DFT results

* Sc1 Te5 (Cmcm, orthorhombic): rev-vdW-DF2 net moment 0.00 μB per atom
* Nb1 O12 Ti5 (C2/m, monoclinic): r²SCAN (remark: the magnetic order is undecided) net moment 0.05 μB per atom
* Ca1 F6 Ir1 (R3̄, rhombohedral): r²SCAN (remark: the magnetic order is undecided) net moment 0.12 μB per atom
* Ba6 Br2 Cl1 N3 (P3̄m1, trigonal): r2SCAN+rVV10 net moment 0.00 μB per atom
* Co2 In1 Pr1 (Pmma, orthorhombic): GGA-PBEsol (remark: 4f moments left out; the magnetic order is undecided) net moment 0.54 μB per atom
* delafossite AgInO₂ (R3̄m, rhombohedral): r2SCAN+rVV10 net moment 0.00 μB per atom
* Ca1 O8 V3 (C2/m, monoclinic): r2SCAN+U (remark: the magnetic order is undecided) net moment 0.08 μB per atom
* In1 Ni2 Y1 (Pmma, orthorhombic): r2SCAN+rVV10 net moment 0.00 μB per atom
* C15 HfCr₂: r²SCAN net moment 0.00 μB per atom
* NH₄HCO₂ (Pc, monoclinic): r2SCAN+rVV10 net moment 0.00 μB per atom
* O3 Sr1 Zn2 (Immm, orthorhombic): r2SCAN+rVV10 net moment 0.00 μB per atom
* Ni2 O7 V2 (P2₁/c, monoclinic): r2SCAN+U (remark: the magnetic order is undecided) net moment 0.00 μB per atom
* B3 In1 O9 Sr3 (R3̄, rhombohedral): r²SCAN net moment 0.00 μB per atom
* NaGaZrO4 (Pmc21): r²SCAN net moment 0.00 μB per atom
* Bi1 La3 O6 (P2₁/m, monoclinic): r²SCAN net moment 0.00 μB per atom
* H1 O2 Sc1 (Pmn2₁, orthorhombic): r2SCAN+rVV10 net moment 0.00 μB per atom
* Al1 Na3 Te3 (P2₁/c, monoclinic): r2SCAN+rVV10 net moment 0.00 μB per atom
* CaPtAl6 (P4/mmm): r²SCAN net moment 0.00 μB per atom
* Ag2 P1 S3 (P2₁2₁2₁, orthorhombic): HSE net moment 0.00 μB per atom
* Cs1 Rb1 Se3 (Cmc2₁, orthorhombic): r2SCAN+rVV10 net moment 0.00 μB per atom
* Ba3 O7 Ru1 Sn1 (Cmcm, orthorhombic): r²SCAN net moment 0.00 μB per atom
* LiPtZn3 (Cmcm): r²SCAN net moment 0.00 μB per atom
* Hf2N (Pnnm): r²SCAN net moment 0.00 μB per atom
* Au1 Bi1 Ca1 (P6₃mc, hexagonal): r²SCAN net moment 0.00 μB per atom